DFT results

Within hybrid DFT (HSE06), C on O's site next to Ca on Hf's site in monoclinic HfO2 (P21/c) (charge 0, spin 1, on the O site with 3 Hf at a mean 2.08 Å, about C1 symmetry, nucleus: Hf with 6 O at 2.02 to 2.28 Å and 1 C at 2.51 Å, 2.51 Å from the atom with the most spin) (remark: the isotropic part lacks core polarization) is found to have a principal ¹⁷⁷Hf hyperfine value (smallest in size) of 40.8 MHz, a principal ¹⁷⁷Hf hyperfine value (middle in size) of 41.0 MHz and a principal ¹⁷⁷Hf hyperfine value (largest in size) of 54.6 MHz.

A complex of La replacing Hf and an O vacancy (La(Hf)–V(O)) in zircon-type HfSiO4 (charge 0, spin 1/2, about Cs symmetry, nucleus: Hf with 7 O at 2.04 to 2.25 Å, 3.16 Å from the atom with the most spin) was studied in hybrid DFT (HSE06) (remark: this charge is never the stable one; the isotropic part lacks core polarization), where its principal ¹⁷⁷Hf hyperfine value (smallest in size) equals -0.87 MHz, its principal ¹⁷⁷Hf hyperfine value (middle in size) equals -6.77 MHz and its principal ¹⁷⁷Hf hyperfine value (largest in size) equals -7.03 MHz.